DFT results

Ba3Cr2MoO9 in P63/mmc, at 300 K
functional: r2SCAN+U
frequency at 50% cumulative lattice thermal conductivity for 100 nm grains: 73 cm-1
frequency at 90% cumulative lattice thermal conductivity for 100 nm grains: 276 cm-1

BaSiO3 in R-3m, at 300 K
functional: DFT (r2SCAN)
frequency at 50% cumulative lattice thermal conductivity for 100 nm grains: 79 cm-1
frequency at 90% cumulative lattice thermal conductivity for 100 nm grains: 288 cm-1

InSiTe in R-3m, at T = 600 K
functional: r2SCAN+rVV10
frequency at 50% cumulative lattice thermal conductivity for 100 nm grains: 57 cm-1
frequency at 90% cumulative lattice thermal conductivity for 100 nm grains: 209 cm-1

Ba<sub>3</sub>Al<sub>10</sub>TiO<sub>20</sub> in C2/m, at T = 300 K
functional: DFT (r2SCAN)
frequency at 50% cumulative lattice thermal conductivity for 100 nm grains: 91 cm-1
frequency at 90% cumulative lattice thermal conductivity for 100 nm grains: 387 cm-1